{"formula": "SrSnSe2", "sg": "R-3m", "xc": "PBEsol", "remark": "doubtful", "mean electronic relative permittivity": 9.544, "long-wavelength refractive index (mean over directions)": 3.089}
{"formula": "TiSiC₂", "sg": "R3m, rhombohedral", "case": "-1% biaxial strain in the (0001) plane", "xc": "PBEsol", "remark": "doubtful", "mean electronic relative permittivity": 14.38, "long-wavelength refractive index (mean over directions)": 3.792}
{"formula": "AgAlSiTe4", "sg": "I-4", "xc": "PBEsol", "mean electronic relative permittivity": 10.73, "long-wavelength refractive index (mean over directions)": 3.276}
{"formula": "ordered Mg₀.₆Zn₀.₄Te", "sg": "I4̄m2, tetragonal", "xc": "PBEsol", "mean electronic relative permittivity": 6.867, "long-wavelength refractive index (mean over directions)": 2.620}
{"formula": "IrNaSe₂", "sg": "P3̄m1, trigonal", "xc": "PBEsol", "remark": "doubtful", "mean electronic relative permittivity": 12.60, "long-wavelength refractive index (mean over directions)": 3.550}
{"formula": "Be2SnSiP4", "sg": "I-4", "xc": "PBEsol", "remark": "doubtful", "mean electronic relative permittivity": 10.69, "long-wavelength refractive index (mean over directions)": 3.269}
{"formula": "Ba2Ca2SiGeO8", "sg": "Pm", "xc": "PBEsol", "mean electronic relative permittivity": 3.361, "long-wavelength refractive index (mean over directions)": 1.833}
{"formula": "NaKAsH", "sg": "P3m1, trigonal", "case": "on the lattice of KNaPH", "xc": "LDA", "remark": "doubtful", "mean electronic relative permittivity": 5.623, "long-wavelength refractive index (mean over directions)": 2.371}
{"formula": "AuKSe₂", "sg": "P4/mbm, tetragonal", "xc": "r2SCAN+D3(BJ)", "remark": "doubtful", "mean electronic relative permittivity": 7.432, "long-wavelength refractive index (mean over directions)": 2.726}
{"formula": "CaRbCsCl₄", "sg": "I4mm, tetragonal", "case": "+1.2% biaxial strain in the (001) plane", "xc": "PBEsol", "mean electronic relative permittivity": 2.570, "long-wavelength refractive index (mean over directions)": 1.603, "birefringence (extraordinary less ordinary index)": 0.006}
{"formula": "ordered Cd₀.₈Zn₀.₂Te", "sg": "I4̄m2, tetragonal", "xc": "PBEsol", "remark": "doubtful", "mean electronic relative permittivity": 9.085, "long-wavelength refractive index (mean over directions)": 3.014}
{"formula": "Sr₄BaN₂Se₂", "sg": "C2/m, monoclinic", "case": "on the lattice of BaSr4N2S2", "xc": "PBEsol", "remark": "doubtful", "mean electronic relative permittivity": 6.623, "long-wavelength refractive index (mean over directions)": 2.574}
{"formula": "TaAlCaO₅", "sg": "C2/c, monoclinic", "xc": "PBEsol", "mean electronic relative permittivity": 3.979, "long-wavelength refractive index (mean over directions)": 1.995}
{"formula": "KRbI2BrCl", "sg": "P1", "xc": "PBEsol", "mean electronic relative permittivity": 3.483, "long-wavelength refractive index (mean over directions)": 1.866}
{"formula": "Al₂Cd₄AsPN₈", "sg": "Pm, monoclinic", "xc": "r2SCAN", "remark": "doubtful", "mean electronic relative permittivity": 5.589, "long-wavelength refractive index (mean over directions)": 2.364}
{"formula": "LuSbO₃", "sg": "R3m, rhombohedral", "xc": "r2SCAN", "mean electronic relative permittivity": 3.837, "long-wavelength refractive index (mean over directions)": 1.959, "birefringence (extraordinary less ordinary index)": -0.067}